formula; symmetry; method; calculated band-gap energy [eV]
CuPtHf; Cmcm; DFT-r2SCAN; 0.00
In2Zn4AsPTe4; Pmm2; DFT-HSE06; 1.65
GeW2O7; C2/c; r2SCAN+U+rVV10; 0.44
Bi2CuInO6; C2/m; r2SCAN+rVV10; 0.22
W2ZnBaTe6; P2; DFT-r2SCAN; 0.00
Be11CN6; R3; DFT-HSE06; 4.05
MnCaBa2Se4; P21/m; DFT-r2SCAN; 1.97
IrBiYO5; P21/c; r2SCAN+rVV10; 0.10